{"compound": "gaseous Ru(CO)3(NH3)", "system": "name: amminetricarbonylruthenium", "method": "r²SCAN-D4//ωB97X-D3(BJ)", "remark": "not checked against measurements", "vertical ionization energy [eV]": 7.62, "adiabatic ionization potential [eV]": 6.97, "VEA [eV]": 0.51, "adiabatic electron affinity (AEA) [eV]": 0.82, "VDE (anion) [eV]": 1.34}